Formula	Symmetry	Case	Method	Remark	Result
Pb3SnO4	Pmm2, No. 25	two-dimensional (2D) nanosheet, 1 layer thick	PBE	doubtful	conduction band minimum below the vacuum level 2.50 eV
Co6Pd(1 0 0)	C2/m, No. 12	3.9 Å thick	PBEsol	-	electronic DOS in a window of about ±0.2 eV centered on the Fermi energy 1.382 states/eV per atom; spin polarization around the Fermi energy -75.87 %; maximum site-projected spin moment 1.948 Bohr magnetons